- CrNbVN$_3$ (chromium niobium vanadium nitride) in P$\bar{6}$2c: LAK (remark: doubtful) density of states within about 0.4 eV of the Fermi level 0.248 states/eV per atom, spin polarisation near the Fermi level 35.44 %, largest spin moment on one atom 1.979 μB
- MgIr$_6$Ga$_6$ intermetallic in P6/mmm, at 16 GPa: PBE density of states within about 0.4 eV of the Fermi level 0.578 states/eV per atom